{"compound": "W₃GeSi₅", "space_group": "Fmm2, orthorhombic", "system": "ε_biax = +3% in the (001) plane", "method": "DFT (PBEsol)", "energy relative to the unstrained structure [meV per atom]": 36.64, "mean in-plane normal stress in the tension-positive convention [GPa]": 13.61}
{"compound": "Mg3Mn4O7", "space_group": "Immm", "system": "-3.6% biaxial strain in the (100) plane", "method": "PET-OMat-S (machine-learned potential)", "energy relative to the unstrained structure [meV per atom]": 26.18, "mean in-plane normal stress in the tension-positive convention [GPa]": -11.32}
{"compound": "VSi₅C₆", "space_group": "P4̄m2, tetragonal", "system": "uniaxial ε_[001] = +2.25%, ε⊥ = 0", "method": "DFT (PBEsol)", "remark": "doubtful", "energy relative to the unstrained structure [meV per atom]": 5.341}
{"compound": "K₅AgSe₃", "space_group": "P6̄2m, hexagonal", "system": "ε_biax = -1.5% in the (0001) plane", "method": "PBE+D3(BJ)", "energy relative to the unstrained structure [meV per atom]": 2.995, "mean in-plane normal stress in the tension-positive convention [GPa]": -0.956}
{"compound": "InS", "system": "sheet, +0.8% uniaxial strain in its plane, at right angles to a shortest lattice vector", "method": "PET-OMAD-S+D3(BJ) (machine-learned potential)", "energy relative to the unstrained structure [meV per atom]": 0.315, "in-plane uniaxial stress (+ tensile, − compressive) [N/m]": 0.411}
{"compound": "SnSi₅C₆", "space_group": "Cm, monoclinic", "system": "uniaxial ε_[001] = +1.5%, ε⊥ = 0", "method": "SevenNet-l3i5 (machine-learned potential)", "energy relative to the unstrained structure [meV per atom]": 3.375, "uniaxial normal stress (compression negative) [GPa]": 6.262}
{"compound": "In5P2Sb3", "space_group": "Imm2", "system": "+1% uniaxial strain along [010]", "method": "r2SCAN meta-GGA", "energy relative to the unstrained structure [meV per atom]": 0.682, "uniaxial normal stress (compression negative) [GPa]": 0.693}
{"compound": "cubic BaTiO₃", "space_group": "Pm3̄m, cubic", "system": "uniaxially strained by +1.5% along [110]", "method": "PET-OMAD-S+D3(BJ) (machine-learned potential)", "energy relative to the unstrained structure [meV per atom]": 2.501, "uniaxial normal stress (compression negative) [GPa]": 4.299}
{"compound": "ordered In₀.₅Ga₀.₅N", "space_group": "P4̄m2, tetragonal", "system": "uniaxially strained by +3% along [110]", "method": "PET-OMAD-S (machine-learned potential)", "energy relative to the unstrained structure [meV per atom]": 4.519, "uniaxial normal stress (compression negative) [GPa]": 3.717}
{"compound": "Cu₂CdSnO₄", "space_group": "C2/m, monoclinic", "system": "-3.6% (100) biaxial strain, out-of-plane dimension fixed", "method": "PBE+D3", "energy relative to the unstrained structure [meV per atom]": 25.44, "mean in-plane normal stress in the tension-positive convention [GPa]": -8.521}
{"compound": "galena (PbS)", "space_group": "Fm3̄m, cubic", "system": "uniaxially strained by +0.75% along [001]", "method": "PET-OMat-S (machine-learned potential)", "energy relative to the unstrained structure [meV per atom]": 0.515, "uniaxial normal stress (compression negative) [GPa]": 0.819}
{"compound": "Ga5P2As2Sb", "space_group": "R3m", "system": "+1.5% biaxial strain in the (0001) plane", "method": "PET-OMAD-S (machine-learned potential)", "energy relative to the unstrained structure [meV per atom]": 4.392, "mean in-plane normal stress in the tension-positive convention [GPa]": 2.002}
{"compound": "BiNbTe₄", "space_group": "Imma, orthorhombic", "system": "ε_biax = -1% in the (010) plane", "method": "optB88-vdW", "energy relative to the unstrained structure [meV per atom]": 0.899, "mean in-plane normal stress in the tension-positive convention [GPa]": -0.403}
{"compound": "Rb₂SnF₆", "space_group": "P3̄, trigonal", "system": "under +3.6% shear between [0001] and [11̄00]", "method": "PET-OMat-S (machine-learned potential)", "energy relative to the unstrained structure [meV per atom]": 0.579, "tangential stress [GPa]": 0.290}
{"compound": "h-BN", "space_group": "P6₃/mmc, hexagonal", "system": "ε_biax = -1% in the (0001) plane", "method": "rev-vdW-DF2", "energy relative to the unstrained structure [meV per atom]": 6.381, "mean in-plane normal stress in the tension-positive convention [GPa]": -11.38}
{"compound": "C", "system": "sheet, +0.8% biaxial strain in its plane", "method": "PET-OMat-S (machine-learned potential)", "energy relative to the unstrained structure [meV per atom]": 4.236, "mean in-plane 2D stress (positive = tensile) [N/m]": 3.166}
{"compound": "PbZrO₃", "space_group": "Amm2, orthorhombic", "system": "ε_biax = +0.5% in the (010) plane", "method": "DFT (PBEsol)", "energy relative to the unstrained structure [meV per atom]": 0.364, "mean in-plane normal stress in the tension-positive convention [GPa]": 1.069}
{"compound": "TiSi₂C₃", "space_group": "I4̄m2, tetragonal", "system": "ε_biax = +1% in the (001) plane", "method": "PET-OMat-S (machine-learned potential)", "energy relative to the unstrained structure [meV per atom]": 2.228, "mean in-plane normal stress in the tension-positive convention [GPa]": 3.080}
{"compound": "ordered Sn₀.₇₅Ge₀.₂₅O₂", "space_group": "P2, monoclinic", "system": "uniaxially strained by +1% along [010]", "method": "MACE-MPA-0 (machine-learned potential)", "energy relative to the unstrained structure [meV per atom]": 0.702, "uniaxial normal stress (compression negative) [GPa]": 1.940}
{"compound": "SmSbTe", "space_group": "P4/nmm, tetragonal", "system": "under +0.75% shear between [110] and [001]", "method": "PET-OMat-S (machine-learned potential)", "energy relative to the unstrained structure [meV per atom]": 0.142, "tangential stress [GPa]": 0.214}
{"compound": "ordered In₀.₅GaAl₀.₅Se₃", "space_group": "R3, rhombohedral", "system": "uniaxially strained by -2% along [0001]", "method": "optB88-vdW", "energy relative to the unstrained structure [meV per atom]": 2.419, "uniaxial normal stress (compression negative) [GPa]": -1.657}
{"compound": "ordered Zr₀.₅Ti₀.₅O₂", "space_group": "Cmmm, orthorhombic", "system": "uniaxially strained by -1.5% along [001]", "method": "PET-MAD-S 1.6+D3(BJ) (machine-learned potential)", "energy relative to the unstrained structure [meV per atom]": 3.146, "uniaxial normal stress (compression negative) [GPa]": -5.744}
{"compound": "TiCrAlC", "space_group": "P3m1, trigonal", "system": "uniaxial ε_[0001] = +3%, ε⊥ = 0", "method": "SevenNet-0 (machine-learned potential)", "energy relative to the unstrained structure [meV per atom]": 8.535, "uniaxial normal stress (compression negative) [GPa]": 7.133}
{"compound": "Ga₃PAs₂", "space_group": "Cm, monoclinic", "system": "uniaxially strained by -2.4% along [001]", "method": "DFT (PBE)", "energy relative to the unstrained structure [meV per atom]": 4.051, "uniaxial normal stress (compression negative) [GPa]": -2.278}
{"compound": "ZnSnO₃", "space_group": "P2/c, monoclinic", "system": "ε_biax = -3% in the (001) plane", "method": "DFT (PBE)", "energy relative to the unstrained structure [meV per atom]": 16.76, "mean in-plane normal stress in the tension-positive convention [GPa]": -7.831}
{"compound": "Hg₂ZnTe₃", "space_group": "Imm2, orthorhombic", "system": "uniaxially strained by +3% along [010]", "method": "DFT-LDA", "energy relative to the unstrained structure [meV per atom]": 4.280, "uniaxial normal stress (compression negative) [GPa]": 1.457}
{"compound": "InNaO", "space_group": "P4/mmm, tetragonal", "system": "ε_biax = -1.2% in the (001) plane", "method": "PET-OMAD-S (machine-learned potential)", "energy relative to the unstrained structure [meV per atom]": 1.616, "mean in-plane normal stress in the tension-positive convention [GPa]": -1.298}
{"compound": "ScInGaN₃", "space_group": "P3m1, trigonal", "system": "-2.4% (101̄0) biaxial strain, out-of-plane dimension fixed", "method": "SCAN", "energy relative to the unstrained structure [meV per atom]": 22.75, "mean in-plane normal stress in the tension-positive convention [GPa]": -13.78}
{"compound": "Li4BaN2", "space_group": "I41/amd", "system": "+1% biaxial strain in the (110) plane, other dimensions held", "method": "PBE+D3(BJ)", "energy relative to the unstrained structure [meV per atom]": 1.229, "mean in-plane normal stress in the tension-positive convention [GPa]": 1.248}
{"compound": "GaBAs₂", "space_group": "R3m, rhombohedral", "system": "ε_biax = +1% in the (101̄0) plane", "method": "DFT (PBEsol)", "energy relative to the unstrained structure [meV per atom]": 2.274, "mean in-plane normal stress in the tension-positive convention [GPa]": 2.088}
{"compound": "ordered Ge₀.₁₂₅Si₀.₈₇₅", "space_group": "Pm, monoclinic", "system": "uniaxially strained by +1.2% along [001]", "method": "r2SCAN meta-GGA", "energy relative to the unstrained structure [meV per atom]": 1.603, "uniaxial normal stress (compression negative) [GPa]": 2.127}
{"compound": "Sc3Zn2InO8", "space_group": "Cm", "system": "+0.5% biaxial strain in the (010) plane", "method": "MACE-MPA-0 (machine-learned potential)", "energy relative to the unstrained structure [meV per atom]": 0.392, "mean in-plane normal stress in the tension-positive convention [GPa]": 0.979}